First-principles data

formula; space group; case; functional; remark; result
GaN (P63mc) with Si on 2.08% of the Ga sites (9.2×10²⁰ cm⁻³); -; periodic array of neutral dopants, at the undoped r2SCAN lattice, no spin-orbit coupling; LAK on r2SCAN geometries; not checked against measurements; number of free electrons donated by each dopant atom 1
aqueous species RuF(H2O)5⁺; -; octahedral coordination, spin singlet; ωB97M-V/SMD//B3LYP-D4 with no outer waters; -; "Ru–F Wiberg bond index 0.36; lowest Ru–O(H2O) WBI 0.26; maximum Ru–OH₂ Wiberg bond index 0.29"
rutile tin dioxide; P4_2/mnm; substitutional N on the O site (N_O), charge +2, spin 1/2, about C1 symmetry, nucleus: Sn with 6 O at 2.04 to 2.09 Å, 4.31 Å from the atom with the most spin; DD-PBE0 on HSE06 geometries; "this charge is never the stable one; the isotropic part lacks core polarization"; "a_iso(¹¹⁹Sn) 20.6 MHz; anisotropic ¹¹⁹Sn hyperfine coupling constant b (A∥ = a + 2b) 0.49 MHz"
shorted FeCAP made of (001)-oriented Pca21 Hf0.5Zr0.5O2 and (111)-oriented, titanium-terminated TiN electrodes; -; 8 cation planes thick, ordered alloy, rock-salt TiN strained to fit the film, abrupt single-domain model, polarization counted from cubic fluorite, with 1 O removed for each outermost cation at its top interface; RPBE on r2SCAN+rVV10 geometries; "not checked against measurements; an energy is sensitive to spin"; E_up − E_down per unit area -0.02 J/m^2
β-silicon nitride; P6_3/m; Mg interstitial (Mg_i); DD-RSH-CAM; -; "d_min(Mg–N), q = +2 2.38 angstrom; d_min(Mg–N), q = 0 2.06 angstrom"
gaseous SeH(SiMe3)⁺; -; doublet, cation of: hydrido(trimethylsilyl)selenium; ωB97X-D3(BJ); -; "net atomic charge of selenium in the Hirshfeld scheme 0.40 e; charge from Hirshfeld population analysis on the lone H bound to the central Se 0.11 e; Hirshfeld charge on the trimethylsilyl ligand 0.49 e; Hirshfeld spin on Se 0.91; Hirshfeld spin density on the terminal H of the central Se atom 0.02; Hirshfeld spin population on the trimethylsilyl ligand 0.07"
amorphous Al2O3 surface with an OH density of 7.2 nm⁻²; -; reaction O-H* + Zr(NMe2)4 → O-Zr(NMe2)3* + HNMe2 (Zr(NMe2)4 = tetrakis(dimethylamido)zirconium), 1.11 nm² periodic slab model; HSE06-D3(BJ)//r2SCAN+rVV10; "r2SCAN+rVV10 missed its lab check on barriers; crowded by its periodic images; one patch of a glass that a learned potential made; the slab has a lower form"; E_TS relative to the separated reactants -1.94 eV
Cl-terminated Si(100)-(2×1), one Cl per dimer atom; -; "etch step (*Si)SiCl3 + Cl(g) → *Si• + SiCl4(g) (Cl• breaking the last Si-Si back bond; once the site has reacted with 2 Cl2; Ge in place of one of the site's Si neighbours), in-plane supercell area: 1.18 nm2"; HSE06-D3(BJ)//r2SCAN+rVV10; "not checked against measurements; includes the strain of a crowded layer; without the halogen atom's spin-orbit coupling"; "pre-reaction adsorption energy, negative for a bound state -0.26 eV; ΔE_rxn (separated reactants → separated products) -4.16 eV; ΔE from separated reactants to adsorbed products, prior to desorption -4.57 eV"
gas-phase dissociation BEt3 → BEt2 + C2H5; -; -; ωB97M-V//ωB97X-D3(BJ); not checked against measurements; 0 K bond dissociation energy 4.32 eV
trigonal tellurium; -; S on a lattice site (S_Te), μ_i = μ_i(pure element) for every species; r2SCAN+rVV10 with HSE06 band edges; "an unsure finite-size correction; not checked against measurements"; "ΔH_f (E_F = E_VBM + E_g/2) 0.23 eV; favored charge state for the Fermi level at the gap center 0.00 e"
a-In–Ga–Zn–O with cation ratio In:Ga:Zn = 2:2:1; -; "O atom (bonded to 3 In; to 4 In without the defect; 3.34 Å from the defect) at interstitial H (charge -1; as a hydroxyl; nearest metals In at 2.5 Å, In at 2.7 Å, Ga at 2.8 Å, In at 2.8 Å and In at 2.9 Å)"; HSE06 on r2SCAN geometries; "such values missed their lab check; a learned potential made the glass; metals trap two of the electrons, and in HSE06 such forms are almost never as stable as charge +1"; C_Q(¹⁷O) 5.37 MHz
dissociation of adsorbed CHC into C2* and H* on Si-terminated t-MoSi2(112) (tetragonal); -; -; r2SCAN+rVV10//rev-vdW-DF2; the same calculation in rev-vdW-DF2 missed its lab check; barrier height from the adsorbed reactant to the transition state 2.27 eV